Relaxed structures from a DFT study of Ge at the Σ7 (0001) twist grain boundary in hcp Ru

They can include metastable forms and reference structures, such as a clean host or a free molecule. Learned potentials proposed many of the starting structures, and made any amorphous part.

A periodic cell (GeRu251), relaxed in r2SCAN with the first 42 atoms held:
252
Lattice="12.3917 0 0 -6.1959 10.7316 0 0 0 25.8435" pbc="T T T"
Ru 8.261 0 1.094
Ru 2.065 3.577 1.094
Ru -4.131 7.154 1.094
Ru 5.596 0.525 1.155
Ru 2.943 1.006 1.155
Ru 0.365 1.547 1.186
Ru 10.049 2.046 1.155
Ru 7.354 2.487 1.186
Ru 4.674 3.119 1.186
Ru -0.6 4.102 1.155
Ru 9.139 4.584 1.155
Ru 6.561 5.124 1.186
Ru 3.853 5.623 1.155
Ru 1.158 6.065 1.186
Ru -1.523 6.697 1.186
Ru 5.596 7.679 1.155
Ru 2.943 8.161 1.155
Ru 0.365 8.702 1.186
Ru -2.343 9.2 1.155
Ru -5.039 9.642 1.186
Ru 4.674 10.274 1.186
Ru 4.131 0 24.749
Ru 6.796 0.525 24.688
Ru 9.449 1.006 24.688
Ru -0.365 1.547 24.658
Ru 2.343 2.046 24.688
Ru 5.038 2.487 24.658
Ru 7.718 3.119 24.658
Ru -2.065 3.577 24.749
Ru 0.6 4.102 24.688
Ru 3.253 4.584 24.688
Ru 5.831 5.124 24.658
Ru 8.539 5.623 24.688
Ru -1.158 6.065 24.658
Ru 1.522 6.697 24.658
Ru 4.131 7.154 24.749
Ru 6.796 7.679 24.688
Ru -2.943 8.161 24.688
Ru -0.365 8.702 24.658
Ru 2.343 9.2 24.688
Ru 5.038 9.642 24.658
Ru -4.674 10.274 24.658
Ru 4.13 0 3.299
Ru 1.486 0.495 3.255
Ru 11.22 1.04 3.254
Ru 8.564 1.528 3.257
Ru 5.881 2.044 3.256
Ru 3.236 2.553 3.257
Ru 0.591 3.076 3.253
Ru 10.325 3.578 3.298
Ru 7.683 4.073 3.256
Ru 5.025 4.617 3.255
Ru 2.369 5.105 3.253
Ru -0.315 5.622 3.265
Ru -2.96 6.128 3.254
Ru 6.787 6.653 3.256
Ru 4.131 7.155 3.297
Ru 1.486 7.65 3.252
Ru -1.171 8.195 3.252
Ru -3.828 8.682 3.256
Ru 5.882 9.198 3.254
Ru 3.236 9.706 3.256
Ru 0.591 10.229 3.258
Ru 8.262 0 5.365
Ru 5.606 0.509 5.382
Ru 2.955 1.023 5.381
Ru 0.305 1.531 5.389
Ru 10.029 2.045 5.38
Ru 7.374 2.55 5.393
Ru 4.719 3.073 5.394
Ru 2.067 3.578 5.371
Ru -0.59 4.086 5.379
Ru 9.15 4.6 5.391
Ru 6.5 5.111 5.394
Ru 3.839 5.623 5.378
Ru 1.177 6.126 5.392
Ru -1.478 6.651 5.391
Ru -4.131 7.154 5.364
Ru 5.607 7.664 5.379
Ru 2.955 8.178 5.379
Ru 0.301 8.688 5.399
Ru -2.361 9.203 5.381
Ru -5.018 9.704 5.392
Ru 4.718 10.225 5.389
Ru 1.48 0.506 7.529
Ru 11.215 1.026 7.526
Ru 8.557 1.53 7.541
Ru 5.895 2.045 7.531
Ru 3.243 2.56 7.545
Ru 0.596 3.063 7.525
Ru 10.319 3.575 7.545
Ru 7.678 4.085 7.539
Ru 5.02 4.607 7.532
Ru 2.369 5.107 7.529
Ru -0.305 5.623 7.543
Ru -2.957 6.133 7.532
Ru 6.787 6.646 7.543
Ru 1.478 7.667 7.516
Ru -1.178 8.187 7.526
Ru -3.834 8.685 7.544
Ru 5.895 9.2 7.531
Ru 3.244 9.71 7.541
Ru 0.589 10.22 7.546
Ru 4.132 7.158 7.558
Ru -2.065 10.73 7.562
Ru 8.261 -0.001 9.623
Ru 2.061 3.582 9.626
Ru -0.58 4.064 9.628
Ru 1.184 6.119 9.627
Ru -4.126 7.153 9.624
Ru 5.607 0.505 9.665
Ru 2.963 1.03 9.663
Ru 0.317 1.539 9.66
Ru 10.029 2.053 9.66
Ru 7.37 2.539 9.667
Ru 4.714 3.085 9.665
Ru 9.164 4.608 9.677
Ru 6.51 5.11 9.673
Ru 3.828 5.63 9.658
Ru -1.485 6.666 9.658
Ru 5.606 7.658 9.667
Ru 2.957 8.179 9.66
Ru 0.313 8.683 9.675
Ru -2.37 9.203 9.672
Ru -5.023 9.694 9.671
Ru 4.708 10.236 9.668
Ru 1.512 0.49 11.724
Ru 11.244 1.09 11.728
Ru 5.835 2.036 11.736
Ru 7.723 4.029 11.746
Ru 5.009 4.673 11.733
Ge -0.398 5.587 11.706
Ru 1.518 7.619 11.749
Ru 5.832 9.186 11.739
Ru 8.564 1.545 11.763
Ru 3.262 2.588 11.766
Ru 0.633 3.011 11.796
Ru 10.278 3.531 11.843
Ru 2.354 5.102 11.787
Ru -2.976 6.147 11.796
Ru 6.808 6.632 11.769
Ru 4.132 7.166 11.832
Ru -1.163 8.297 11.772
Ru -3.859 8.687 11.772
Ru 3.242 9.697 11.763
Ru 0.599 10.212 11.766
Ru -2.048 10.717 11.827
Ru 2.086 3.562 14.022
Ru 0.367 5.605 14.045
Ru 8.258 7.155 14.028
Ru 2.063 10.73 14.014
Ru 10.867 0.458 14.103
Ru 1.157 1.078 14.119
Ru 3.846 1.527 14.076
Ru 6.556 2.029 14.112
Ru 9.133 2.575 14.087
Ru -0.616 3.039 14.07
Ru 4.676 4.034 14.113
Ru 7.345 4.667 14.11
Ru -2.35 5.111 14.104
Ru 2.951 6.15 14.08
Ru 5.593 6.626 14.079
Ru -1.539 7.603 14.111
Ru 1.162 8.254 14.115
Ru 3.854 8.685 14.079
Ru 6.558 9.184 14.114
Ru -3.262 9.729 14.081
Ru -0.602 10.203 14.078
Ru 6.787 0.5 16.18
Ru 9.431 1.023 16.181
Ru -0.318 1.538 16.172
Ru 2.368 2.049 16.18
Ru 5.023 2.534 16.177
Ru 7.677 3.081 16.181
Ru -2.064 3.575 16.228
Ru 0.588 4.078 16.164
Ru 3.235 4.603 16.179
Ru 5.88 5.11 16.181
Ru 8.563 5.625 16.181
Ru -1.168 6.112 16.174
Ru 1.477 6.658 16.157
Ru 4.13 7.154 16.222
Ru 6.782 7.655 16.184
Ru -2.96 8.181 16.179
Ru -0.316 8.687 16.181
Ru 2.369 9.205 16.177
Ru 5.025 9.694 16.18
Ru -4.712 10.235 16.185
Ru -2.067 10.729 16.221
Ru 10.912 0.505 18.315
Ru 1.175 1.026 18.316
Ru 3.833 1.529 18.305
Ru 6.495 2.042 18.316
Ru 9.146 2.553 18.305
Ru -0.589 3.069 18.305
Ru 2.06 3.577 18.282
Ru 4.715 4.081 18.315
Ru 7.37 4.604 18.317
Ru -2.361 5.109 18.306
Ru 0.301 5.619 18.309
Ru 2.947 6.133 18.3
Ru 5.602 6.643 18.306
Ru 8.259 7.154 18.287
Ru -1.48 7.655 18.315
Ru 1.177 8.178 18.312
Ru 3.833 8.685 18.303
Ru 6.494 9.197 18.317
Ru -3.244 9.707 18.306
Ru -0.593 10.221 18.305
Ru 2.064 10.729 18.286
Ru 1.478 6.649 20.449
Ru -0.302 8.687 20.45
Ru 4.13 -0.001 20.48
Ru 6.786 0.509 20.463
Ru 9.438 1.022 20.463
Ru -0.303 1.533 20.452
Ru 2.361 2.046 20.462
Ru 5.018 2.549 20.453
Ru 7.674 3.071 20.454
Ru 10.325 3.576 20.478
Ru 0.591 4.086 20.464
Ru 3.242 4.6 20.461
Ru 5.893 5.11 20.453
Ru 8.557 5.623 20.464
Ru -1.176 6.126 20.451
Ru 4.129 7.153 20.479
Ru 6.787 7.663 20.463
Ru -2.953 8.176 20.464
Ru 2.36 9.199 20.462
Ru 5.018 9.704 20.453
Ru -4.718 10.226 20.453
Ru 2.064 3.577 22.545
Ru 8.26 7.153 22.547
Ru 2.064 10.73 22.546
Ru 10.905 0.494 22.589
Ru 1.17 1.039 22.589
Ru 3.826 1.526 22.588
Ru 6.509 2.042 22.589
Ru 9.154 2.55 22.587
Ru -0.592 3.075 22.588
Ru 4.709 4.071 22.589
Ru 7.366 4.615 22.59
Ru -2.369 5.104 22.589
Ru 0.314 5.62 22.588
Ru 2.958 6.127 22.588
Ru 5.604 6.652 22.588
Ru -1.486 7.648 22.588
Ru 1.17 8.192 22.59
Ru 3.826 8.68 22.587
Ru 6.509 9.197 22.59
Ru -3.238 9.705 22.588
Ru -0.592 10.229 22.587

A periodic cell (GeRu251), relaxed in r2SCAN with the first 42 atoms held:
252
Lattice="12.3917 0 0 -6.1959 10.7316 0 0 0 25.8435" pbc="T T T"
Ru 8.261 0 1.094
Ru 2.065 3.577 1.094
Ru -4.131 7.154 1.094
Ru 5.596 0.525 1.155
Ru 2.943 1.006 1.155
Ru 0.365 1.547 1.186
Ru 10.049 2.046 1.155
Ru 7.354 2.487 1.186
Ru 4.674 3.119 1.186
Ru -0.6 4.102 1.155
Ru 9.139 4.584 1.155
Ru 6.561 5.124 1.186
Ru 3.853 5.623 1.155
Ru 1.158 6.065 1.186
Ru -1.523 6.697 1.186
Ru 5.596 7.679 1.155
Ru 2.943 8.161 1.155
Ru 0.365 8.702 1.186
Ru -2.343 9.2 1.155
Ru -5.039 9.642 1.186
Ru 4.674 10.274 1.186
Ru 4.131 0 24.749
Ru 6.796 0.525 24.688
Ru 9.449 1.006 24.688
Ru -0.365 1.547 24.658
Ru 2.343 2.046 24.688
Ru 5.038 2.487 24.658
Ru 7.718 3.119 24.658
Ru -2.065 3.577 24.749
Ru 0.6 4.102 24.688
Ru 3.253 4.584 24.688
Ru 5.831 5.124 24.658
Ru 8.539 5.623 24.688
Ru -1.158 6.065 24.658
Ru 1.522 6.697 24.658
Ru 4.131 7.154 24.749
Ru 6.796 7.679 24.688
Ru -2.943 8.161 24.688
Ru -0.365 8.702 24.658
Ru 2.343 9.2 24.688
Ru 5.038 9.642 24.658
Ru -4.674 10.274 24.658
Ru 4.126 0.003 3.301
Ru 1.484 0.495 3.253
Ru 11.218 1.04 3.252
Ru 8.562 1.528 3.258
Ru 5.879 2.044 3.255
Ru 3.234 2.551 3.253
Ru 0.588 3.076 3.266
Ru 10.324 3.577 3.296
Ru 7.679 4.072 3.255
Ru 5.022 4.618 3.255
Ru 2.364 5.105 3.254
Ru -0.317 5.623 3.253
Ru -2.963 6.13 3.255
Ru 6.784 6.654 3.256
Ru 4.127 7.155 3.299
Ru 1.482 7.648 3.256
Ru -1.174 8.196 3.256
Ru -3.831 8.683 3.257
Ru 5.878 9.198 3.254
Ru 3.233 9.707 3.257
Ru 0.588 10.232 3.257
Ru 8.257 0.001 5.366
Ru 5.601 0.51 5.383
Ru 2.948 1.023 5.39
Ru 0.299 1.534 5.388
Ru 10.027 2.047 5.389
Ru 7.369 2.55 5.393
Ru 4.714 3.072 5.39
Ru 2.062 3.58 5.366
Ru -0.595 4.089 5.379
Ru 9.143 4.6 5.378
Ru 6.492 5.111 5.39
Ru 3.829 5.626 5.379
Ru 1.172 6.127 5.399
Ru -1.482 6.652 5.388
Ru 8.256 7.155 5.362
Ru 5.601 7.664 5.38
Ru 2.948 8.178 5.382
Ru 0.298 8.689 5.394
Ru -2.366 9.202 5.381
Ru -5.022 9.704 5.39
Ru 4.711 10.226 5.391
Ru 1.471 0.506 7.526
Ru 11.205 1.028 7.519
Ru 8.553 1.535 7.545
Ru 5.886 2.046 7.53
Ru 3.239 2.555 7.531
Ru 0.58 3.069 7.548
Ru 10.314 3.579 7.548
Ru 7.664 4.085 7.527
Ru 5.009 4.607 7.53
Ru 2.356 5.113 7.534
Ru -0.311 5.627 7.527
Ru -2.961 6.137 7.539
Ru 6.778 6.647 7.539
Ru 1.471 7.658 7.536
Ru -1.185 8.185 7.529
Ru -3.842 8.689 7.541
Ru 5.885 9.201 7.53
Ru 3.236 9.712 7.543
Ru 0.584 10.225 7.542
Ru 4.121 0.004 7.563
Ru 4.122 7.157 7.558
Ru 8.255 0.002 9.623
Ru 0.309 1.537 9.643
Ru 2.055 3.576 9.61
Ru -0.606 4.086 9.644
Ru 8.251 7.158 9.62
Ru 5.599 0.501 9.667
Ru 2.948 1.028 9.674
Ru 10.021 2.053 9.668
Ru 7.358 2.538 9.668
Ru 4.7 3.082 9.668
Ru 9.142 4.607 9.655
Ru 6.499 5.111 9.666
Ru 3.817 5.628 9.661
Ru 1.158 6.112 9.669
Ru -1.497 6.665 9.661
Ru 5.594 7.658 9.665
Ru 2.954 8.185 9.671
Ru 0.308 8.69 9.666
Ru -2.374 9.206 9.666
Ru -5.034 9.694 9.663
Ru 4.708 10.245 9.665
Ru 5.809 2.027 11.738
Ru 7.724 4.04 11.731
Ru 5.023 4.671 11.736
Ru 1.506 7.615 11.735
Ru -1.156 8.222 11.732
Ru 5.827 9.19 11.735
Ru 4.13 0.003 11.831
Ru 1.54 0.419 11.765
Ru 11.231 1.097 11.758
Ru 8.528 1.531 11.771
Ru 3.271 2.555 11.783
Ge 0.645 3.076 11.805
Ru 10.257 3.597 11.825
Ru 2.35 5.132 11.779
Ru -0.391 5.635 11.753
Ru -2.959 6.146 11.757
Ru 6.787 6.63 11.764
Ru 4.109 7.134 11.825
Ru -3.874 8.692 11.764
Ru 3.265 9.755 11.763
Ru 0.595 10.206 11.769
Ru -0.586 3.047 14.034
Ru -4.123 7.151 14.014
Ru 2.074 10.73 14.018
Ru 10.876 0.456 14.123
Ru 1.169 1.058 14.122
Ru 3.867 1.526 14.089
Ru 6.572 2.026 14.108
Ru 9.148 2.569 14.072
Ru 2.091 3.597 14.052
Ru 4.688 4.031 14.104
Ru 7.362 4.666 14.106
Ru -2.337 5.113 14.074
Ru 0.382 5.619 14.113
Ru 2.954 6.143 14.091
Ru 5.602 6.627 14.077
Ru -1.508 7.612 14.114
Ru 1.165 8.241 14.111
Ru 3.861 8.689 14.076
Ru 6.564 9.182 14.109
Ru -3.242 9.721 14.074
Ru -0.592 10.201 14.083
Ru 6.795 0.499 16.179
Ru 9.439 1.024 16.183
Ru -0.307 1.533 16.177
Ru 2.378 2.042 16.186
Ru 5.037 2.536 16.181
Ru 7.692 3.081 16.174
Ru -2.046 3.572 16.208
Ru 0.597 4.075 16.171
Ru 3.246 4.596 16.175
Ru 5.89 5.11 16.177
Ru 8.573 5.625 16.174
Ru -1.162 6.113 16.183
Ru 1.496 6.66 16.183
Ru 4.142 7.154 16.223
Ru 6.797 7.651 16.178
Ru -2.952 8.177 16.179
Ru -0.306 8.686 16.181
Ru 2.379 9.203 16.18
Ru 5.031 9.686 16.183
Ru -4.702 10.236 16.175
Ru -2.055 10.726 16.226
Ru 10.921 0.503 18.316
Ru 1.181 1.025 18.314
Ru 3.84 1.53 18.305
Ru 6.505 2.041 18.316
Ru 9.155 2.555 18.302
Ru -0.585 3.066 18.303
Ru 2.068 3.576 18.288
Ru 4.724 4.081 18.316
Ru 7.379 4.602 18.314
Ru -2.356 5.104 18.298
Ru 0.309 5.616 18.31
Ru 2.96 6.128 18.302
Ru 5.611 6.642 18.304
Ru -4.124 7.151 18.287
Ru -1.473 7.657 18.316
Ru 1.183 8.181 18.317
Ru 3.839 8.682 18.307
Ru 6.505 9.194 18.315
Ru -3.237 9.706 18.304
Ru -0.585 10.22 18.306
Ru 2.071 10.729 18.288
Ru -1.173 6.124 20.45
Ru 6.791 0.508 20.464
Ru 9.443 1.022 20.462
Ru -0.298 1.532 20.453
Ru 2.366 2.045 20.463
Ru 5.024 2.548 20.454
Ru 7.68 3.07 20.451
Ru -2.061 3.577 20.479
Ru 0.595 4.086 20.461
Ru 3.247 4.599 20.463
Ru 5.899 5.109 20.452
Ru 8.563 5.621 20.462
Ru 1.483 6.647 20.455
Ru 4.134 7.152 20.48
Ru 6.792 7.662 20.462
Ru -2.949 8.176 20.463
Ru -0.298 8.686 20.453
Ru 2.366 9.199 20.464
Ru 5.024 9.703 20.453
Ru -4.713 10.225 20.452
Ru -2.061 10.73 20.481
Ru 8.263 -0.001 22.546
Ru 2.066 3.576 22.547
Ru -4.129 7.153 22.546
Ru 10.907 0.493 22.589
Ru 1.172 1.038 22.59
Ru 3.829 1.526 22.587
Ru 6.512 2.042 22.589
Ru 9.157 2.55 22.588
Ru -0.59 3.075 22.588
Ru 4.712 4.071 22.589
Ru 7.369 4.615 22.589
Ru -2.367 5.102 22.587
Ru 0.315 5.619 22.589
Ru 2.961 6.127 22.588
Ru 5.606 6.652 22.587
Ru -1.484 7.647 22.589
Ru 1.172 8.192 22.59
Ru 3.829 8.68 22.588
Ru 6.512 9.196 22.589
Ru -3.235 9.705 22.588
Ru -0.59 10.229 22.588

A periodic cell (GeRu251), relaxed in r2SCAN with the first 42 atoms held:
252
Lattice="12.3917 0 0 -6.1959 10.7316 0 0 0 25.8435" pbc="T T T"
Ru 8.261 0 1.094
Ru 2.065 3.577 1.094
Ru -4.131 7.154 1.094
Ru 5.596 0.525 1.155
Ru 2.943 1.006 1.155
Ru 0.365 1.547 1.186
Ru 10.049 2.046 1.155
Ru 7.354 2.487 1.186
Ru 4.674 3.119 1.186
Ru -0.6 4.102 1.155
Ru 9.139 4.584 1.155
Ru 6.561 5.124 1.186
Ru 3.853 5.623 1.155
Ru 1.158 6.065 1.186
Ru -1.523 6.697 1.186
Ru 5.596 7.679 1.155
Ru 2.943 8.161 1.155
Ru 0.365 8.702 1.186
Ru -2.343 9.2 1.155
Ru -5.039 9.642 1.186
Ru 4.674 10.274 1.186
Ru 4.131 0 24.749
Ru 6.796 0.525 24.688
Ru 9.449 1.006 24.688
Ru -0.365 1.547 24.658
Ru 2.343 2.046 24.688
Ru 5.038 2.487 24.658
Ru 7.718 3.119 24.658
Ru -2.065 3.577 24.749
Ru 0.6 4.102 24.688
Ru 3.253 4.584 24.688
Ru 5.831 5.124 24.658
Ru 8.539 5.623 24.688
Ru -1.158 6.065 24.658
Ru 1.522 6.697 24.658
Ru 4.131 7.154 24.749
Ru 6.796 7.679 24.688
Ru -2.943 8.161 24.688
Ru -0.365 8.702 24.658
Ru 2.343 9.2 24.688
Ru 5.038 9.642 24.658
Ru -4.674 10.274 24.658
Ru 1.484 0.494 3.263
Ru 11.219 1.039 3.252
Ru 8.563 1.527 3.256
Ru 5.881 2.044 3.252
Ru 3.234 2.554 3.256
Ru 0.593 3.077 3.256
Ru 10.324 3.578 3.295
Ru 7.682 4.072 3.255
Ru 5.025 4.616 3.263
Ru 2.366 5.102 3.257
Ru -0.316 5.623 3.263
Ru -2.961 6.13 3.256
Ru 6.787 6.653 3.256
Ru 4.131 7.156 3.295
Ru 1.485 7.651 3.252
Ru -1.172 8.195 3.255
Ru -3.83 8.682 3.257
Ru 5.88 9.198 3.255
Ru 3.235 9.707 3.256
Ru 0.591 10.23 3.256
Ru -2.066 10.73 3.295
Ru 8.261 0 5.365
Ru 5.605 0.508 5.381
Ru 2.952 1.018 5.374
Ru 0.298 1.529 5.383
Ru 10.029 2.046 5.381
Ru 7.373 2.549 5.391
Ru 4.723 3.072 5.382
Ru 2.065 3.577 5.39
Ru -0.595 4.088 5.373
Ru 9.149 4.599 5.38
Ru 6.497 5.111 5.394
Ru 3.838 5.626 5.373
Ru 1.174 6.132 5.382
Ru -1.479 6.649 5.394
Ru -4.131 7.155 5.365
Ru 5.604 7.664 5.38
Ru 2.953 8.178 5.381
Ru 0.302 8.688 5.392
Ru -2.362 9.201 5.38
Ru -5.019 9.705 5.394
Ru 4.716 10.226 5.391
Ru 1.474 0.503 7.533
Ru 11.211 1.03 7.528
Ru 8.556 1.535 7.544
Ru 5.892 2.043 7.528
Ru 3.248 2.552 7.503
Ru 0.583 3.065 7.503
Ru 7.675 4.083 7.53
Ru 5.021 4.605 7.533
Ru 2.36 5.116 7.503
Ru -0.304 5.625 7.533
Ru -2.956 6.134 7.54
Ru 6.787 6.647 7.54
Ru 1.479 7.661 7.529
Ru -1.18 8.184 7.53
Ru -3.836 8.684 7.541
Ru 5.892 9.197 7.53
Ru 3.244 9.709 7.543
Ru 0.587 10.222 7.544
Ru 4.128 0.001 7.557
Ru -2.066 3.579 7.557
Ru 4.129 7.154 7.556
Ru 8.26 0 9.622
Ge 2.064 3.578 9.621
Ru -4.132 7.154 9.625
Ru 5.602 0.502 9.667
Ru 2.948 1.009 9.672
Ru 0.312 1.519 9.672
Ru 10.023 2.052 9.666
Ru 7.348 2.538 9.669
Ru 4.723 3.089 9.671
Ru -0.603 4.097 9.673
Ru 9.172 4.601 9.667
Ru 6.515 5.113 9.666
Ru 3.846 5.628 9.672
Ru 1.157 6.124 9.671
Ru -1.491 6.665 9.666
Ru 5.592 7.642 9.667
Ru 2.96 8.18 9.666
Ru 0.321 8.673 9.669
Ru -2.376 9.222 9.666
Ru -5.028 9.686 9.666
Ru 4.718 10.252 9.669
Ru 1.518 0.439 11.748
Ru 11.23 1.091 11.739
Ru 5.83 2.029 11.74
Ru 7.72 4.035 11.733
Ru 5.054 4.675 11.749
Ru -0.382 5.62 11.749
Ru 1.522 7.615 11.738
Ru -1.161 8.248 11.734
Ru 5.827 9.183 11.735
Ru 8.532 1.532 11.765
Ru 3.239 2.568 11.801
Ru 0.603 3.065 11.801
Ru 10.323 3.581 11.831
Ru 2.35 5.1 11.801
Ru -2.944 6.153 11.769
Ru 6.798 6.628 11.77
Ru 4.134 7.154 11.832
Ru -3.859 8.684 11.771
Ru 3.254 9.731 11.764
Ru 0.601 10.203 11.764
Ru -2.069 10.729 11.831
Ru 8.262 -0.001 14.017
Ru 2.066 3.576 14.005
Ru -4.13 7.153 14.017
Ru 10.87 0.454 14.11
Ru 1.162 1.088 14.112
Ru 3.861 1.537 14.064
Ru 6.564 2.029 14.11
Ru 9.137 2.569 14.079
Ru -0.598 3.041 14.064
Ru 4.673 4.037 14.112
Ru 7.353 4.663 14.108
Ru -2.346 5.107 14.082
Ru 0.365 5.602 14.112
Ru 2.935 6.149 14.065
Ru 5.599 6.631 14.082
Ru -1.519 7.61 14.107
Ru 1.156 8.244 14.11
Ru 3.856 8.687 14.079
Ru 6.562 9.184 14.107
Ru -3.249 9.72 14.082
Ru -0.598 10.202 14.079
Ru 6.788 0.5 16.178
Ru 9.434 1.025 16.178
Ru -0.313 1.534 16.177
Ru 2.374 2.052 16.182
Ru 5.026 2.537 16.177
Ru 7.682 3.082 16.177
Ru 10.325 3.576 16.219
Ru 0.593 4.073 16.182
Ru 3.234 4.604 16.182
Ru 5.882 5.112 16.177
Ru 8.564 5.627 16.18
Ru -1.17 6.113 16.177
Ru 1.487 6.658 16.177
Ru 4.133 7.157 16.219
Ru 6.79 7.656 16.18
Ru -2.957 8.178 16.18
Ru -0.313 8.687 16.178
Ru 2.37 9.204 16.178
Ru 5.027 9.692 16.177
Ru -4.707 10.236 16.177
Ru -2.062 10.729 16.219
Ru 8.262 -0.001 18.286
Ru 10.913 0.504 18.314
Ru 1.178 1.026 18.315
Ru 3.835 1.529 18.303
Ru 6.497 2.043 18.314
Ru 9.149 2.553 18.303
Ru -0.592 3.067 18.303
Ru 2.066 3.576 18.287
Ru 4.717 4.082 18.316
Ru 7.373 4.604 18.315
Ru -2.361 5.107 18.304
Ru 0.301 5.619 18.316
Ru 2.953 6.132 18.302
Ru 5.605 6.644 18.305
Ru -4.13 7.153 18.288
Ru -1.478 7.658 18.315
Ru 1.178 8.181 18.314
Ru 3.834 8.684 18.304
Ru 6.498 9.197 18.315
Ru -3.242 9.708 18.304
Ru -0.591 10.221 18.304
Ru 4.131 0 20.48
Ru 6.788 0.509 20.462
Ru 9.439 1.022 20.463
Ru -0.3 1.532 20.451
Ru 2.363 2.045 20.463
Ru 5.019 2.549 20.452
Ru 7.675 3.071 20.452
Ru -2.065 3.576 20.48
Ru 0.591 4.085 20.463
Ru 3.243 4.6 20.463
Ru 5.895 5.11 20.452
Ru 8.558 5.623 20.464
Ru -1.176 6.126 20.452
Ru 1.479 6.649 20.452
Ru 4.131 7.154 20.48
Ru 6.788 7.663 20.463
Ru -2.952 8.176 20.464
Ru -0.301 8.687 20.453
Ru 2.362 9.2 20.463
Ru 5.02 9.704 20.453
Ru -4.716 10.226 20.452
Ru 8.261 -0.001 22.546
Ru 2.065 3.576 22.546
Ru -4.131 7.154 22.546
Ru 10.906 0.494 22.589
Ru 1.171 1.039 22.59
Ru 3.826 1.526 22.588
Ru 6.51 2.042 22.588
Ru 9.154 2.55 22.588
Ru -0.592 3.076 22.588
Ru 4.709 4.071 22.589
Ru 7.366 4.615 22.59
Ru -2.369 5.103 22.588
Ru 0.314 5.619 22.59
Ru 2.959 6.127 22.588
Ru 5.604 6.652 22.588
Ru -1.486 7.648 22.589
Ru 1.171 8.193 22.589
Ru 3.827 8.681 22.588
Ru 6.51 9.197 22.589
Ru -3.237 9.705 22.588
Ru -0.592 10.229 22.588
